Calculated properties

crystal & symmetry & system & functional & remark & result & expt. \\
\hline
BaSnZr2O6 & P4/mmm & - & GGA-PBEsol & - & lowest q = 0 optical phonon frequency ν$_{opt}$ (minus sign if imaginary) -145.4 1/cm & - \\
W$_2$Mo & No. 69 & uniaxial strain ε = +1.5% along [010] & r²SCAN & - & longest center-to-vertex distance in the W coordination polyhedron 2.766 Å; mean transverse strain ε$_{trans}$ -0.400 % & - \\
Pb2ZrNbO6 & Fm-3m & +1.6% biaxial strain in the (001) plane & GGA-PBE & - & calculated energy gap 0.00 eV & - \\
pre-perovskite PbTiO$_3$ & - & - & GGA-PBEsol & doubtful & minimum distance from Pb to any other atom 2.247 Å & - \\
rock-salt BaTe & No. 225 & - & PBE0@PBE & - & calculated lowest direct bandgap 3.410 eV & - \\
Zn$_5$SSe$_4$ & No. 160 & (0001) plane strained biaxially by +1% & Stillinger-Weber (force field) & - & E$_{strain}$ 1.622 meV per atom; average in-plane stress (tensile positive) 1.165 GPa & - \\
K$_2$CuF$_4$ & No. 69 & - & GGA-PBEsol & not the ground state & crystallographic density D$_x$ 3.423 g/cm^3; ⟨d$_{NN}$⟩ 2.173 Å; a-axis length 5.737 Å; b-axis lattice constant 5.737 Å; c-axis lattice parameter 12.84 Å; mean Cu-site bond distance (CN = 6) 2.013 Å & K2CuF4 (phase not stated): density = 3.29 g/cm³ \\
MgZn3O4 & Cm & Cm order with 46% unlike pairs & rigid-ion Morse (force field) & - & ΔE relative to the Cm ordered structure (42% unlike pairs) -0.312 meV per atom & - \\
Ca$_2$ZrFeO$_6$ & No. 225 & same cell size and shape as Sr$_2$ZrFeO$_6$ & GGA-PBE & - & ⟨d$_{NN}$⟩ 2.094 Å; mean Ca-site bond distance (CN = 12) 2.809 Å & - \\
La$_3$NbO$_7$ & No. 65 & - & GGA-PBE & - & a-axis length 7.741 Å; b-axis lattice constant 11.17 Å; c-axis lattice parameter 3.969 Å; crystallographic density D$_x$ 6.016 g/cm^3; ⟨d$_{NN}$⟩ 2.174 Å & - \\
Pt$_3$Zn$_3$Ge$_2$ & No. 6 & (001) plane strained biaxially by -0.8% & GGA-PBEsol & - & a-axis length 5.401 Å; b-axis lattice constant 3.938 Å; c-axis lattice parameter 5.854 Å; crystallographic density D$_x$ 12.36 g/cm^3; ⟨d$_{NN}$⟩ 2.532 Å; shortest Ge–neighbor distance in the first coordination shell 2.512 Å & - \\
ZnIn$_2$Se$_4$ & No. 82 & (001) plane strained biaxially by -2% & PET-OMAD-S (machine-learned potential) & without LO-TO splitting & ω$_{max}$(Γ) 221 1/cm & - \\
CoSn$_3$ & No. 136 & - & TPSS & doubtful: it includes the strain energy of another functional's geometry & enthalpy of formation 0.09 eV/atom & - \\
BaFe$_2$NbO$_6$ & No. 146 & - & GGA-PBEsol & - & density of states within about 0.2 eV of the Fermi energy 0.738 states/eV per atom; spin polarization P close to the Fermi level 21.43 %; highest spin magnetic moment among all atomic sites 3.506 μB & - \\
MgHfNb$_2$ & No. 25 & 8 GPa & GGA-PBEsol & doubtful: the k-mesh, or the interpolation on it, may be too coarse & a-axis length 2.782 Å; b-axis lattice constant 4.882 Å; c-axis lattice parameter 5.282 Å; ⟨d$_{NN}$⟩ 2.782 Å & - \\
AlBN2 & R3m & - & r²SCAN & - & crystallographic density D$_x$ 3.332 g/cm^3; ⟨d$_{NN}$⟩ 1.642 Å; a-axis length 2.852 Å; c-axis lattice parameter 13.97 Å; mean Al-site bond distance (CN = 4) 1.819 Å & - \\